First-principles data

r2SCAN molecular dynamics predicts that one impact of a neutral 50 eV Ar atom on (101) face of low-cristobalite SiO2 carrying 4.9 F atoms per nm² (normal incidence, aim point 0.1 Å from the highest-lying Si, line–atom distances 0.72 Å (F, 1.3 Å above top) and 0.10 Å (Si, 0.1 Å below top), 0 K slab, depth = distance below the highest host atom, negative when above) (remark: one trajectory, not a mean) has a gain in potential energy (at 209.9 fs) of 20.07 eV.
PBEsol ΔSCF on r2SCAN+rVV10 geometries predicts that a surface Hf atom (bonded to 4 O and 4 F; 2.4 Å below the adsorbate-free surface's top heavy atom) beside reacted AlHMe2 (split into CH3Al (on F) and CH4 (with no bond to the surface)) on fluorinated monoclinic HfO2(-111) surface (18.3 F/nm²) (surface coverage 0.76 nm⁻²) (remark: its lab check passed, but had no case like this; the surface is metastable, as it has a lower form; its calibration, in a metal, may not carry over; other products may be lower; less sure, as electrons probably drifted into a level that the hole pulls down; less sure for a transition metal in a compound) has a core-level Hf 4f7/2 binding energy (from the vacuum level of the adsorbate-free surface, calibrated to one measured line) of 22.67 eV.
RPBE-D3//r2SCAN+rVV10 gives Ta(NtBu)(NEt2)3 adsorbed on Si(100)-(2×1), with one NH2 and one H on each dimer, and every NH2 on the same side of the row (coverage 0.42 per nm², intact) (remark: not checked against measurements) an adsorption energy (negative if bound) of -0.85 eV.